Calculated properties

With DFT (PBEsol), we obtain for ScInSi2O7 (space group C2/c, no. 15) a formation energy of -2.81 eV per atom.
Calculations on FeGeSi (space group Fmmm, no. 69) with TPSS (remark: doubtful: it includes the strain energy of another functional's geometry) yield a formation energy of -0.21 eV per atom.